Within MGGAC, neutral antisite magnesium on the nickel sublattice in MgNi<sub>4</sub>Al<sub>8</sub> (C2/m, #12) (periodic cell with 26 atoms) is found to have a density of states N(E) averaged over approximately E<sub>F</sub> ± 0.4 eV of 0.277 states/eV per atom. The neutral aluminum vacancy in YSc<sub>2</sub>Al (P4/mmm, #123) (periodic cell with 32 atoms) was studied in DFT (PBEsol), where its density of states N(E) averaged over approximately E<sub>F</sub> ± 0.4 eV equals 1.338 states/eV per atom.